Simulation summary

Task: estimate the PBEsol result for RbICl2 in R-3m.
Answer: ⟨ε∞⟩ 3.482, polarization-averaged long-wavelength refractive index 1.866 and linear birefringence (e-ray index minus o-ray index) 0.497

Q: What does PBEsol give for AgInSnS4 in I-4 (remark: doubtful)?
A: The ⟨ε∞⟩ is 7.549, the direction-averaged lattice contribution to the thermal conductivity at 300 K is 2.774 W/m·K, the lattice thermal conductivity κ⊥ (normal to c) at 300 K is 2.678 W/m·K, the lattice thermal conductivity parallel to c (300 K) is 2.966 W/m·K, the direction-averaged lattice contribution to the thermal conductivity at 300 K with every element isotopically pure is 2.791 W/m·K and the polarization-averaged long-wavelength refractive index is 2.748.

Q: What does PBEsol give for Zr3Pd4BiAs3 in I222 (remark: doubtful)?
A: The ⟨ε∞⟩ is 19.86 and the polarization-averaged long-wavelength refractive index is 4.456.

Q: What does PBEsol give for silver thioaluminate in P-4m2?
A: The ⟨ε∞⟩ is 6.138, the polarization-averaged long-wavelength refractive index is 2.477 and the linear birefringence (e-ray index minus o-ray index) is 0.134.
In experiments on AgAlS2 (chalcopyrite, I-42d), the refractive index is 2.3.

Q: What does r2SCAN+D3(BJ) give for RbNaMgO2 in C2/c (at 5 GPa)?
A: The ⟨ε∞⟩ is 2.849 and the polarization-averaged long-wavelength refractive index is 1.688.

Q: What does SOGGA11 give for Sc2InAuO6 in P-1?
A: The ⟨ε∞⟩ is 5.607 and the polarization-averaged long-wavelength refractive index is 2.368.

Q: What does LDA give for Cs2SrOsO6 in Fm-3m (remark: doubtful)?
A: The ⟨ε∞⟩ is 4.588 and the polarization-averaged long-wavelength refractive index is 2.142.

Q: What does PBEsol give for Sc4Se3STe2 in C2 (+1% biaxial strain in the (010) plane) (remark: doubtful)?
A: The ⟨ε∞⟩ is 11.79 and the polarization-averaged long-wavelength refractive index is 3.433.

Task: estimate the HLE16 result for Cu2GeSSe2 in Cmc2_1 (remark: doubtful).
Answer: ⟨ε∞⟩ 9.614 and polarization-averaged long-wavelength refractive index 3.101

Task: estimate the PBEsol result for AlGaS2Te in Cc.
Answer: ⟨ε∞⟩ 6.439 and polarization-averaged long-wavelength refractive index 2.538

Q: What does PBEsol+D4 give for AlInN2 in P-4m2 (+3% uniaxial strain along [100]) (remark: doubtful)?
A: The ⟨ε∞⟩ is 6.330 and the polarization-averaged long-wavelength refractive index is 2.516.

Q: What does PBEsol give for CdGa4P4Se in R3m (+1% uniaxial strain along [0001]) (remark: doubtful)?
A: The ⟨ε∞⟩ is 10.47 and the polarization-averaged long-wavelength refractive index is 3.236.